Q: What does r²SCAN+rVV10 give for Gd₂H₂ICl₃ [P3m1]?
A: The abs(m_spin) on Gd (SOC) is 6.82 μB.

Q: What does r²SCAN+rVV10 give for Pa₂I₈Cl [C2/m]?
A: The abs(m_spin) on Pa (SOC) is 0.38 μB and the net spin moment with SOC is 0.82 μB per formula unit.

Q: What does r²SCAN+U give for HgIn₂UI₆ [P1]?
A: The abs(m_spin) on U (SOC) is 1.96 μB.

Task: estimate the r²SCAN+rVV10 result for Ag4MnTe4 [I-42m].
Answer: abs(m_spin) on Mn (SOC) 4.21 μB